First-principles data

Within r2SCAN-D4//ωB97X-D3(BJ), the gas-phase dissociation FeBr2 → FeBr + Br (remark: not checked against measurements; a ground state's spin is unsure) is found to have a bond dissociation energy at 0 K of 4.15 eV. Within a collision-limit estimate on CCSD(T)//PBE0-D3(BJ), the gas-phase reaction GaEt3(SMe2) → GaEt3 + Me2S (remark: not checked against measurements) is found to have a log10 of an upper bound on the high-pressure rate constant in s⁻¹ (200 °C) of 11.9 and a log10 of an upper bound on the high-pressure rate constant in s⁻¹ (300 °C) of 12.9. InP (F-43m) with a substitutional cadmium concentration of 1.2×10²¹ cm⁻³ (6.25% of the indium sublattice) (periodically repeated neutral impurity, at the pure host's r2SCAN+rVV10 lattice constants, SOC not included) was studied in DFT (r2SCAN) (remark: not checked against measurements), where its band velocity relative to the undoped band's (corrected for the array's band folding, at the Fermi surface) equals 0.99, its spectral weight kept by the unfolded band (at the Fermi surface) equals 85 %, its share of the band on Cd (at the Fermi surface) equals 4.8 % and its share of the band on the replaced atom before doping (at the Fermi surface) equals 1.7 %. The complex formed by interstitial F and interstitial H in alpha-quartz SiO2 (charge +1, spin 1/2, about C1 symmetry, nucleus: O with 2 Si at 1.60 to 1.63 Å, 2.45 Å from the atom with the most spin) was studied in hybrid DFT (HSE06) (remark: HSE06, which gave the structure, may spread the hole too far), where its isotropic ¹⁷O hyperfine coupling a equals -0.65 MHz, its axial ¹⁷O hyperfine coupling b (A∥ = a + 2b) equals -11.9 MHz, its quadrupole coupling eQVzz/h of ¹⁷O equals -4.97 MHz, its field-gradient asymmetry η equals 0.61, its net spin on the atom (in its Voronoi cell) equals 0.063 electrons and its net s spin on the atom (in its PAW sphere) equals 0.001 electrons. A C atom (bonded to 3 H and C) of intact adsorbed Si(nPr)Cl3 on Mo(110) (clean surface) (coverage 0.89 × 10¹⁴ cm⁻²) was studied in PBEsol ΔSCF on r2SCAN+rVV10 geometries (remark: not checked against measurements; at best metastable, as a reacted form is lower), where its core-level C 1s binding-energy shift (relative to C bonded to 3 H and C in gaseous Si(nPr)Cl3, after adding the adsorbate-free surface's work function) equals -1.31 eV. Within DFT (r2SCAN), the asymmetric 85° grain boundary (3 2 -5)/(-2 1 -13) in D023 Al3Zr is found to have a radius of the largest interstitial hole, to the nearest nucleus of 2.28 Å. Within RPBE, LuOs2Si2 in I4/mmm (remark: not checked against measurements) is found to have a Fermi surface area summed over both spins of 25.8 Å⁻², a mean Fermi velocity of 5.11 ×10⁵ m/s and a density of states at the Fermi level of 0.564 states/(eV atom). The reaction Hf(MeCp)2Me(OMe) → C14H19HfO* + H* (by C-H scission; Hf(MeCp)2Me(OMe) = methoxo(methyl)bis(methylcyclopentadienyl)hafnium) at a full inhibitor layer of 3-hexyne (bound by hexyne → C6H9* + ½ H2; 3.4 per nm²) on bare W(110) slab (10 Pa gas pressure, 1.48 nm² cell) was studied in transition-state theory on rev-vdW-DF2//r2SCAN+rVV10 (remark: not checked against measurements; a product has no bond to the surface, and might desorb; assumes that the H is carried off; with estimated vibrations), where its log10 of the net rate per site in s⁻¹, ignoring competing reactions (150 °C) equals -18.8, its log10 of the net rate per site in s⁻¹, ignoring competing reactions (250 °C) equals -16.1 and its log10 of the net rate per site in s⁻¹, ignoring competing reactions (350 °C) equals -14.1. Within RPBE, the Sb_Si substitution at the CSL Σ5 (310)[001] symmetric tilt boundary in CaF2-structured CoSi2 (1 solute atom per 0.89 nm²) (remark: not checked against measurements) is found to have a segregation energy from a substitutional site in bulk CoSi2 (negative if bound) (most stable site) of -0.72 eV. The complex formed by substitutional P and interstitial H in Ge (at the measured lattice, charge 0, C3v symmetry, local vibrational mode: the 2nd highest of 4, a bend or wag of H across its bond to Ge, 2-fold degenerate) was studied in DFT (r2SCAN) (remark: the structure may be metastable in r2SCAN), where its harmonic wavenumber equals 772 cm-1, its harmonic wavenumber (64-site cell, one k-point) equals 740 cm-1 and its harmonic wavenumber (D in place of the defect's H) equals 547 cm-1. Within r2SCAN with semicore states, a Ga atom (bonded to 5 O at 1.90 to 2.05 Å) in amorphous phase of In-Ga-Zn-O with 3:1:1 cation stoichiometry (non-defective cell, melt-quench realization 1) (remark: such values missed their lab check; a learned potential made the glass) is found to have a quadrupole coupling C_Q of ⁷¹Ga of 17.8 MHz. interstitial-site O at the 22° asymmetric boundary joining (10 -9 -1 7) and (5 -11 6 7) grain surfaces in Ru (hcp) (position 114 in the MLIP stability order of 136 sites (most stable = 1), coverage of 0.84 solute atoms per nm²) was studied in LAK + Landauer transport (remark: the same calculation in r2SCAN missed its lab check on pure metals' clean boundaries), where its specific resistance added to the clean boundary's equals 0.074 fΩ m², its specific resistance equals 0.738 fΩ m², its mean electron reflection probability (incident from the (10 -9 -1 7) grain) equals 53.5 %, its mean electron reflection probability (incident from the (5 -11 6 7) grain) equals 54.6 % and its Landauer conductance per area equals 0.7320 ×10¹⁵ S/m². Within hybrid DFT (HSE06), Ca3Ir4Ge4 in I-43m (r2SCAN structure) is found to have a ballistic conductance per area (across the (001) plane) of 0.263 ×10¹⁵ S/m², a ballistic conductance per area (across the (110) plane) of 0.268 ×10¹⁵ S/m² and a ballistic conductance per area (across the (111) plane) of 0.269 ×10¹⁵ S/m². CH3I adsorbed on Ni-terminated δ-Ni2Si(100) (axes b < a < c) was studied in RPBE//rev-vdW-DF2 (remark: the same calculation in rev-vdW-DF2 missed its lab check on binding energies), where its harmonic free energy of adsorption at 10 Pa (200 °C) equals 0.73 eV, its harmonic free energy of adsorption at 10 Pa (300 °C) equals 0.96 eV and its harmonic free energy of adsorption at 10 Pa (400 °C) equals 1.19 eV. the aqueous cleavage of the Si-O bond of Si(OSiH3)2(CH3)-OSiH3 (a cluster model of a low-k organosilicate) by HF with H3PO4 (3 further explicit waters, etchant at 1 mol/L, its parts already together, associative path) was studied in ωB97M-V/SMD//B3LYP-D4 (remark: this method missed its lab check; in ωB97M-V/SMD it lies below a neighboring minimum, so is no barrier from that side), where its Gibbs energy of the second transition state relative to the separated reactants (2 H transfers, 25 °C) equals 65.4 kJ/mol. Within r2SCAN+rVV10, F-covered Al(111) at a coverage of 3.6 F atoms/nm², starting from the clean surface (surface area of 0.83 nm² per cell) (remark: a rebuilt layer, which a real surface needn't reach) is found to have a number of broken back bonds in the cell of 7. Within HSE06-D3(BJ) on r2SCAN+rVV10 geometries, a bilayer of α-In2Se3 (fourfold side up) on α-In2Se3 (fourfold side down) in AbBcA AcBbA stacking (stacking written from the bottom layer up, anion sites capitalized) (remark: not checked against measurements; a layer's own planes slip at some shifts, so it may keep its form only by symmetry; sensitive to the layer spacing, which this method didn't relax) is found to have an energy relative to AbBcA BaCcB stacking of 160.88 meV per unit cell. The reaction N-H* + Hf(NMe2)4 → N-Hf(NMe2)3* + HNMe2 (Hf(NMe2)4 = tetrakis(dimethylamido)hafnium) at a full inhibitor layer of (dimethylamino)trimethylsilane (bound by SiMe3(NMe2) + H* → SiC3H9* + C2H7N; 2.0 per nm²) on beta-Si3N4 (0001) with 6.0 OH and 6.0 NH groups per nm² (10 Pa gas pressure, 1.50 nm² cell) was studied in transition-state theory on ωB97M-V//r2SCAN+rVV10 (remark: not checked against measurements; from a constrained structure, not a true saddle; the final products' energy is unknown; the slab has a lower form; with estimated vibrations), where its log10 of the net rate per site in s⁻¹, ignoring competing reactions (150 °C) equals -62.0, its log10 of the net rate per site in s⁻¹, ignoring competing reactions (250 °C) equals -50.7 and its log10 of the net rate per site in s⁻¹, ignoring competing reactions (350 °C) equals -43.0. Within PBE0-D3(BJ)//ωB97X-D3(BJ), the gas-phase dissociative ionization e⁻ + Ta(OMe)4 → Ta(OMe)3 + OCH3⁺ (rearranged) + 2 e⁻ (remark: not checked against measurements) is found to have a thermochemical threshold energy at 0 K of 11.14 eV. Within HSE06-D3(BJ)//r2SCAN+rVV10, the reaction O-H* + O-TiCl3* → (O)2TiCl2* + HCl (later ligand exchange; following O-H* + TiCl4 → O-TiCl3* + HCl; the grafted Ti is bonded to one O and two OH of the surface) on hydroxylated (0001) surface of α-Al2O3 with a bridging OH density of 15.3 nm⁻² (A = 1.37 nm² per surface cell) (remark: r2SCAN+rVV10 missed its lab check on barriers) is found to have an activation barrier of 1.10 eV, a reverse barrier (from the adsorbed products) of 0.37 eV and an overall barrier (largest rise from any state to a later one, desorption included) of 1.32 eV. Within PBE0-D3(BJ), the gas-phase reaction Mo(NEt2)6 → Mo(NHEt)(NEt2)5 + C2H4 (remark: not checked against measurements; a species has a lower, rearranged form) is found to have a reaction enthalpy at 298 K of 55.8 kJ/mol and a reaction entropy at 298 K and 1 bar of 190 J/(mol K). CrB-type YSi in Cmcm was studied in hybrid DFT (HSE06) (remark: not checked against measurements), where its product ρλ of resistivity and mean free path (constant mean free path, along a) equals 56.6 ×10⁻¹⁶ Ω m², its product ρλ of resistivity and mean free path (constant mean free path, along b) equals 33.9 ×10⁻¹⁶ Ω m², its product ρλ of resistivity and mean free path (constant mean free path, along c) equals 8.18 ×10⁻¹⁶ Ω m² and its product ρλ of resistivity and mean free path (constant mean free path, averaged over directions) equals 17.7 ×10⁻¹⁶ Ω m². Within DFT (r2SCAN), an O atom (bonded to 2 Ga and 2 Zn; 2.35 Å from the defect) at interstitial H (charge -1; as H on metal; nearest metals Ga at 1.7 Å, Ga at 1.8 Å, In at 2.7 Å, Zn at 3.0 Å and Ga at 3.3 Å) in amorphous In-Ga-Zn oxide (In:Ga:Zn = 2:1:2) (remark: such values missed their lab check; a learned potential made the glass; usually not the lowest form at this charge) is found to have a quadrupole coupling C_Q of ¹⁷O of -1.52 MHz and a field-gradient asymmetry η of 0.21. The reaction O-H* + Hf(NEtMe)4 → O-Hf(NEtMe)3* + HNEtMe (first ligand exchange) on wurtzite ZnO(0001) with a bridging hydroxyl coverage of 5.6 OH/nm² (A = 1.08 nm² per surface cell) was studied in r2SCAN+rVV10 (remark: this method missed its lab check on barriers; crowded by its periodic images; other bonds change too; the polar slab has an unscreened field), where its activation barrier (from the start of the path) equals 0.18 eV, its transition-state energy (relative to the separated reactants) equals -2.75 eV and its reverse barrier (from the adsorbed products) equals 0.65 eV. Within DFT (r2SCAN), AlN in P63mc (wurtzite phase, under pure shear stress on the (10-10) plane in the [0001] direction) is found to have a shear modulus (at small strain) of 124 GPa. A native C interstitial in 3C-SiC in F-43m (most favourable atomic arrangement for each defect charge) was studied in hybrid DFT (HSE06) (remark: the spin is unsure; not checked against measurements), where its relaxation volume (charge 0) equals 13.0 Å³, its slope of the formation energy with tensile biaxial strain in the (001) plane (charge 0, minimum over orientations) equals -329 meV/%, its slope of the formation energy with tensile biaxial strain in the (001) plane (charge 0, maximum over orientations) equals -94 meV/%, its slope of the formation energy with tensile strain under uniaxial stress along [110] (charge 0, minimum over orientations) equals -174 meV/% and its slope of the formation energy with tensile strain under uniaxial stress along [110] (charge 0, maximum over orientations) equals -50 meV/%. Within scalar-relativistic r2SCAN, an isolated system of two neutral indium atoms (minimum-energy electronic state among those found) is found to have a highest occupied orbital energy (1.4 Å apart) of -5.53 eV, a highest occupied orbital energy (1.5 Å apart) of -5.58 eV, a highest occupied orbital energy (1.6 Å apart) of -5.37 eV, a highest occupied orbital energy (1.8 Å apart) of -5.03 eV, a highest occupied orbital energy (2 Å apart) of -4.76 eV and a highest occupied orbital energy (2.2 Å apart) of -4.51 eV. an isolated pair of neutral Sc and Hg atoms (lowest electronic state found) was studied in scalar-relativistic r2SCAN, where its highest occupied orbital energy (2.2 Å apart) equals -3.43 eV, its highest occupied orbital energy (2.4 Å apart) equals -3.28 eV, its highest occupied orbital energy (2.6 Å apart) equals -3.12 eV and its highest occupied orbital energy (2.8 Å apart) equals -3.70 eV. Interstitial B in tetragonal ZrO2 was studied in r2SCAN with HSE06 band edges (remark: a lower state may be missing), where its highest stable charge equals 3 e and its lowest stable charge equals -1 e. An O atom (neighbours Ga at 1.87 Å (which has 4 O), Ga at 1.88 Å (4 O), Zn at 2.07 Å (4 O); 3.44 Å from the defect) at interstitial H (charge -1; as H on metal; nearest metals Zn at 1.6 Å, Ga at 2.4 Å, Zn at 2.8 Å, Zn at 2.9 Å and Zn at 3.0 Å) in amorphous phase of In-Ga-Zn-O with 1:3:6 cation stoichiometry was studied in LAK on r2SCAN geometries (remark: such values missed their lab check; a learned potential made the glass; usually not the lowest form at this charge), where its quadrupole coupling C_Q of ¹⁷O equals 3.43 MHz and its field-gradient asymmetry η equals 0.49. The initial uptake of Mo(CO)6 after the inhibitor CF3COOH (100 Pa; a layer with a one-molecule gap in each cell wherever it stays) on bare Mo(110) versus amorphous Si3N4 with 4.3 NH2 and 4.3 NH per nm² (precursor at 10 Pa) was studied in transition-state theory on rev-vdW-DF2//r2SCAN+rVV10 (no better than guessing on published processes) (remark: this method missed its lab check on sticking probabilities; first steps on ideal surfaces, not a film's selectivity; one patch of a glass that a learned potential made; the slab has a lower form; this approach missed its lab check on selectivity; uptake on Mo(110) is rough; uptake on Si3N4 may be too high), where its log10 of the uptake rate on Mo(110) over that on Si3N4 (150 °C) equals 5.1, its log10 of the uptake rate on Mo(110) over that on Si3N4 (250 °C) equals 4.3 and its log10 of the uptake rate on Mo(110) over that on Si3N4 (350 °C) equals 3.4. Within r2SCAN+rVV10, GaN:Gd (8.33 cat%), layered hexagonal structure with the layers fixed flat (epitaxial constraint: wurtzite-phase (0001), biaxial strain 0%, single quasirandom configuration, Ga44Gd4N48) (remark: the same calculation in HSE06 missed its lab check; 4f levels left out) is found to have a computed band gap (counting any defect levels) of 2.2 eV.